Simulation summary

Compound	Symmetry	Theory	Maximum spin moment within an atomic sphere [Bohr magnetons]
monoclinic Li4RhOsO6	No. 5	DFT (r2SCAN)	1.37
MnIr5	Cm	DFT (r2SCAN)	3.60